DFT results

The reaction O(g) → O(surface) on initially bare Al(110), after adsorbing 6.7 O per nm² (0.90 nm² cell) was studied in rev-vdW-DF2//r2SCAN+rVV10 (remark: r2SCAN+rVV10 missed its lab check; a rebuilt layer, which a real surface needn't reach), where its integral reaction energy at this coverage, averaged from zero coverage equals -7.69 eV. Within LC-ωPBE-D3(BJ)/SMD//B3LYP-D4, the aqueous cleavage of the Si-Si bond of Si(OH)-Si at a corner of a ten-atom cage cut from silicon and capped with H, as on a (111) face (a cluster model of silicon) by HF (3 added explicit waters, c(etchant) = 1 mol/L, along the associative path) (remark: this method missed its lab check; the change with temperature is unreliable; rough, as its top isn't a saddle) is found to have a lg(k/s⁻¹) per bond from Eyring theory at 80 °C and c(etchant) = 1 mol/L of -4.7. A random distribution of ruthenium vacancies in Ru$_{2}$Al$_{3}$ (I4/mmm, #139) (8% of Ru sites, equivalent to 3.0 per 100 total lattice sites) was studied in r2SCAN on PBEsol geometries, where its g(E$_{F}$), electronic density of states per atom at the Fermi level equals 0.28 states/(eV atom). Within PBE0-D3(BJ)/SMD//B3LYP-D4 with 12 explicit outer waters, the reaction of [Cu(H$_{2}$O)$_{4}$]⁺ with C$_{2}$H$_{4}$NO$_{2}$⁻ in water yielding dissolved [Cu(C$_{2}$H$_{4}$NO$_{2}$)(H$_{2}$O)] plus 3 H$_{2}$O (ligand, in any protonation state: glycinate) (remark: the same calculation in ωB97M-V/SMD missed its lab check; the method's mean absolute error on like measurements is 2.2 log units) is found to have a binding constant expressed as log10 K at 25 °C of 7.4. Within B3LYP-D4/C-PCM, the third transition state in the aqueous cleavage of the Al-O bond of [Al(OH)3-OSi(OH)3]⁻ (a cluster model of a silicate of Al) by H2O2 (keeping its O-O bond) (3 further explicit waters, etchant at 1 mol/L, a path on which the metal first binds the new group; at this point: Al-O breaks) is found to have an aluminum–oxygen separation along the bond to the leaving group of 2.523 Å and an absolute value of the imaginary frequency of 77 1/cm. Within rev-vdW-DF2, CC(O)CC(C)O adsorbed on Mo(321) is found to have a shortest C-Mo distance (adsorbate C, surface Mo) of 1.96 Å, a shortest O-Mo distance (adsorbate O, surface Mo) of 2.13 Å, a longest intra-adsorbate C-C bond length of 1.46 Å and a length of the longest C-O bond within the adsorbed species of 1.40 Å. NaCl-type MgO with 4 Be substituted for Mg per 16 formula units (one quasi-random cell, (111) film at 0% biaxial strain, space group P1, pseudocubic axes a ≤ b ≤ c, single domain at 0 K and fixed strain) was studied in LDA (remark: the same calculation in r2SCAN+rVV10 missed its lab check; for one orientation of the dopants; r2SCAN+rVV10 misses the rise in permittivity seen in real (Be,Mg)O films), where its mean static dielectric constant ε$_{0}$ equals 9.80, its out-of-plane static dielectric constant equals 9.13, its static ε$_{r}$ (E ∥ a) equals 9.44, its static dielectric constant along b equals 9.92 and its static permittivity ε$_{c}$ equals 10.0. A Zn atom (bonded to 4 O; 3.82 Å from the defect) at an O vacancy (charge +2; the missing O was bonded to 2 In and 2 Zn; nearest metals Zn at 2.3 Å, In at 2.4 Å, Zn at 2.5 Å, In at 2.6 Å and Zn at 3.0 Å) in amorphous 5:1:6 indium-gallium-zinc oxide was studied in r²SCAN (remark: such values missed their lab check; a learned potential made the glass), where its ⁶⁷Zn quadrupolar coupling constant C_Q equals 13.2 MHz and its quadrupole asymmetry parameter η equals 0.68. CH3CH(CH)NC(CH3)N adsorbed on Co(0001) was studied in r2SCAN+rVV10//rev-vdW-DF2 (remark: the same calculation in rev-vdW-DF2 missed its lab check), where its formation energy referenced to gas-phase CH$_{4}$, NH$_{3}$ and H$_{2}$ equals 5.08 eV. An O atom (bonded to 2 In, 1 Ga and 1 Zn; 3.28 Å from the defect) at an O vacancy (charge 0; the missing O was bonded to 1 In, 1 Ga and 2 Zn; nearest metals Zn at 1.7 Å, In at 1.7 Å, Ga at 2.0 Å, Zn at 2.4 Å and Zn at 3.5 Å) in amorphous 2:1:3 indium-gallium-zinc oxide was studied in HSE06 on r2SCAN geometries (remark: such values missed their lab check; a learned potential made the glass; it may ionize in a larger cell; includes a lasting rearrangement of the glass), where its electric quadrupole coupling constant C_Q of the O-17 nucleus equals 3.19 MHz. SiGe (F-43m) with P on 6.25% of the Ge sites (1.5×10²¹ cm⁻³) (ordered alloy, periodic array of neutral dopants, at the undoped r2SCAN lattice, no spin-orbit coupling) was studied in LAK on r2SCAN geometries (remark: the same calculation in HSE06 missed its lab check), where its theoretical ΔE$_{g}$ (undoped host, same electron density, jellium background) equals -0.008 eV. the reaction Mo(HN(CH3)2)(N(CH3)2)(NH2)* → Mo(N(CH3)2)(NH2)* + HN(CH3)2* on Mo/N-terminated β-Mo2N(001) was studied in RPBE//rev-vdW-DF2 (remark: only an estimate, as no saddle converged), where its intrinsic activation energy of the surface step, from the adsorbed reactant equals 0.62 eV.